r2SCAN+rVV10 predicts that orthorhombic antipolar Hf0.5Zr0.5O2 (space group No. 61, Pbca) containing indium on 18.8% of its cation sites and charge-balancing oxygen vacancies on 4.69% of its O sites (zero external stress, random alloy modelled by one Hf13Zr13In6O61 SQS) (remark: not checked against measurements; the polar phase is strongly distorted; a more distorted form of the stress-free polar phase is lower) has a relative energy with respect to the ferroelectric Pca2_1 phase of -23.8 meV per formula unit. rev-vdW-DF2//r2SCAN+rVV10 gives the reaction GeH3C4H9(g) → GeH2C4H9* + H* (dissociative adsorption) at the two atoms of one dimer (bare Si and bare Si) on clean silicon (001) surface with a 2×1 reconstruction (2.36 nm² surface cell) (remark: not checked against measurements) a reactant adsorption energy (negative if bound) of -0.80 eV and an energy change on going from the separated reactants to the product of -2.49 eV. r2SCAN+rVV10 gives wurtzite Al0.75Sc0.25N doped with 2.08% Lu on the cation sites (zero external stress, random alloy modelled by one Al35Sc12LuN48 SQS) (remark: this method missed its lab check) a kt² of 16.0 %. r2SCAN+rVV10 on rev-vdW-DF2 geometries predicts that an ordered monolayer of the silanetriol C6H8O3Si (O-H* + R-Si(OH)3 → O-Si(OH)2R* + H2O, R = phenyl) on α-cristobalite SiO2(101) (4.9 single silanols/nm²) (molecular coverage 4.9 nm⁻², 2 per periodic cell) (remark: not checked against measurements; the silanes aren't cross-linked; includes a rearrangement of the surface) has a grafting energy per molecule from the vapour onto the ungrafted surface (favourable when negative) of -0.95 eV.